Calculated properties

Q: What does rev-vdW-DF2 give for solid Ga(py)Br3 (molecular crystal, space group P21/c, Z = 4 in the primitive cell)?
A: The Ga-Br bond length (avg.) is 2.335 angstrom, the Ga-N bond length (avg.) is 2.004 angstrom, the shortest intermolecular Br···H distance is 2.80 angstrom, the shortest intermolecular Br···C distance is 3.61 angstrom, the shortest intermolecular Br···N distance is 3.52 angstrom and the shortest intermolecular Br···Ga distance is 4.31 angstrom.